Computed values

Pt<sub>2</sub>Cr [#71] | r2SCAN meta-GGA | net magnetic moment 0.00 μB/atom
Sn<sub>2</sub>TlSb [#123] | r2SCAN+rVV10 | net magnetic moment 0.00 μB/atom
Ag<sub>2</sub>BaS<sub>2</sub> [#62] | HSE06+D3 | net magnetic moment 0.00 μB/atom
BeSiSb<sub>2</sub> [#122] | r2SCAN meta-GGA | net magnetic moment 0.00 μB/atom
3R-RhCuO<sub>2</sub> | r2SCANh | net magnetic moment 0.00 μB/atom
tetragonal perovskite VPbO<sub>3</sub> | r2SCANh | net magnetic moment 0.00 μB/atom
NbZr<sub>2</sub>Te<sub>7</sub> [#139] | r2SCAN+rVV10 | net magnetic moment 0.00 μB/atom
Ti<sub>2</sub>Cr<sub>2</sub>Ni<sub>2</sub>O<sub>9</sub> [#165] | r2SCAN+U | net magnetic moment 0.00 μB/atom
Cs3Ta3O6(BO3)2 [P31m] | r2SCAN meta-GGA | net magnetic moment 0.00 μB/atom
Cr<sub>2</sub>Ni<sub>2</sub>Ge<sub>2</sub>O<sub>9</sub> [#165] | HSE06 hybrid DFT | net magnetic moment 0.00 μB/atom
Ba3Pd2S [Pmmn] | r2SCAN meta-GGA | net magnetic moment 0.00 μB/atom
CdSr<sub>4</sub>Si<sub>7</sub> [#5] | r2SCAN meta-GGA | net magnetic moment 0.00 μB/atom
ThYB<sub>5</sub> [#15] | r2SCAN meta-GGA | net magnetic moment 0.00 μB/atom
ordered BaZr<sub>0.75</sub>Ti<sub>0.25</sub>O<sub>3</sub> [#107] | r2SCANh | net magnetic moment 0.00 μB/atom
NbSc<sub>2</sub>B<sub>5</sub> [#51] | r2SCAN meta-GGA | net magnetic moment 0.00 μB/atom
Zr<sub>3</sub>MgN<sub>4</sub> [#221] | GGA-PBEsol | net magnetic moment 0.00 μB/atom
Ir<sub>5</sub>Tl<sub>3</sub>Te<sub>10</sub> [#12] | r2SCAN meta-GGA | net magnetic moment 0.00 μB/atom
Ti<sub>2</sub>Mn<sub>7</sub>O<sub>18</sub> [#12] | r2SCAN+U (remark: the magnetic order is undecided) | net magnetic moment 0.56 μB/atom
Mn<sub>4</sub>KGeAs<sub>2</sub> [#123] | r2SCAN meta-GGA | net magnetic moment 0.00 μB/atom
Ir<sub>2</sub>ScLu [#225] | r2SCAN meta-GGA | net magnetic moment 0.00 μB/atom
CuBiO<sub>2</sub> [#15] | r2SCAN+U | net magnetic moment 0.00 μB/atom
Sc3Ti3Fe5Cu3Sn4Sb2 [P3m1] | r2SCAN meta-GGA | net magnetic moment 0.00 μB/atom
Sc2V11Ni3 [P4/mmm] | GGA-PBEsol | net magnetic moment 0.00 μB/atom
Sn3As3P [I213] | HSE06 hybrid DFT | net magnetic moment 0.00 μB/atom
Be<sub>7</sub>ZnO<sub>8</sub> [#111] | r2SCAN meta-GGA | net magnetic moment 0.00 μB/atom
CuAg<sub>2</sub>AsS<sub>4</sub> [#82] | HSE06 hybrid DFT | net magnetic moment 0.00 μB/atom
La3Ni4P4 [Immm] | r2SCAN meta-GGA | net magnetic moment 0.00 μB/atom
Ga<sub>2</sub>InLi<sub>2</sub>Ge<sub>2</sub>P [#156] | vdW-DF3-opt2 | net magnetic moment 0.00 μB/atom
Hf2GeSiTe2 [Pccm] | r2SCAN meta-GGA | net magnetic moment 0.00 μB/atom
SnAgMg [#216] | r2SCAN meta-GGA | net magnetic moment 0.00 μB/atom
In<sub>2</sub>CdAg [#123] | r2SCAN meta-GGA | net magnetic moment 0.00 μB/atom
GeSbSe [Pnna] | HSE06+D3 | net magnetic moment 0.00 μB/atom